DFT results

At the r2SCAN+rVV10 with HSE06 band edges level, hexagonal GaN(0001)A with a Ca2SnO4(010) overlayer shows a valence offset (film less substrate) of -1.24 eV and a conduction offset (film less substrate) of 0.0370 eV.
At the r2SCAN+rVV10 with HSE06 band edges level, 4H SiC(11-20) with a Cs2ZrCl6(100) overlayer shows a valence offset (film less substrate) of -2.54 eV and a conduction offset (film less substrate) of -0.761 eV.
According to r2SCAN+rVV10 with HSE06 band edges, Pm-3m KMgF3(110) on Pnma GdScO3(001), fit 2 (remark: 4f levels left out) has a valence offset (film less substrate) of -3.80 eV and a conduction offset (film less substrate) of -0.288 eV.
At the r2SCAN+rVV10 with HSE06 band edges level, CaS(100) with a cubic GeTe(100) overlayer shows a valence offset (film less substrate) of 2.35 eV and a conduction offset (film less substrate) of -0.767 eV.
At the r2SCAN+rVV10 with HSE06 band edges level, Cs2O(0001) with a BeO(11-20) overlayer shows a valence offset (film less substrate) of -6.01 eV and a conduction offset (film less substrate) of 1.32 eV.
According to r2SCAN+rVV10 with HSE06 band edges, Ge2Sb2Te5(0001) with a RbSmS2(0001) overlayer (remark: 4f levels left out) has a valence offset (film less substrate) of 0.197 eV and a conduction offset (film less substrate) of 2.95 eV.
At the r2SCAN+rVV10 with HSE06 band edges level, RbN3(001) with a BaS(100) overlayer shows a valence offset (film less substrate) of 2.31 eV and a conduction offset (film less substrate) of -0.188 eV.
According to r2SCAN+rVV10 with HSE06 band edges, Gd2Ti2O7(110) with an AlAs(110) overlayer (remark: 4f levels left out) has a valence offset (film less substrate) of 1.86 eV and a conduction offset (film less substrate) of -0.649 eV.
At the r2SCAN+rVV10 with HSE06 band edges level, InBO3(10-11) with an AlN(11-20) overlayer, lattice match 2 shows a valence offset (film less substrate) of 1.33 eV and a conduction offset (film less substrate) of 2.21 eV.
According to r2SCAN+rVV10 with HSE06 band edges, cubic GaN(110) with an YScO3(100) overlayer has a valence offset (film less substrate) of -1.53 eV and a conduction offset (film less substrate) of 1.77 eV.
According to r2SCAN+rVV10 with HSE06 band edges, MgSiAs2(001) with a SrS(100) overlayer, lattice match 2 has a valence offset (film less substrate) of -1.50 eV and a conduction offset (film less substrate) of 0.159 eV.
At the r2SCAN+rVV10 with HSE06 band edges level, BaMg2As2(0001) with a BaF2(111) overlayer shows a valence offset (film less substrate) of -6.18 eV and a conduction offset (film less substrate) of 1.08 eV.
According to r2SCAN+rVV10 with HSE06 band edges, R-3c Ga2O3(01-12) on Cmc21 Si2N2O(110) has a valence offset (film less substrate) of -1.05 eV and a conduction offset (film less substrate) of -3.07 eV.
According to r2SCAN+rVV10 with HSE06 band edges, Fm-3m LiBr(100) on Cc Cu2GeSe3(010), fit 2 has a valence offset (film less substrate) of -2.44 eV and a conduction offset (film less substrate) of 3.21 eV.
According to r2SCAN+rVV10 with HSE06 band edges, ScTaO4(010) with a CaSO4(010) overlayer has a valence offset (film less substrate) of -0.624 eV and a conduction offset (film less substrate) of 1.80 eV.
At the r2SCAN+rVV10 with HSE06 band edges level, tetragonal GeO2(100) with a MgO(100) overlayer shows a valence offset (film less substrate) of 0.263 eV and a conduction offset (film less substrate) of 3.21 eV.